DFT results

Calculations on tetragonal CoIr<sub>10</sub>Ni (I4/mmm) with LDA (remark: doubtful: it includes the strain energy of another functional's geometry) yield a mixing enthalpy with respect to P4/mmm Ir<sub>5</sub>Ni and P4/mmm Ir<sub>5</sub>Co of 9.422 meV/atom.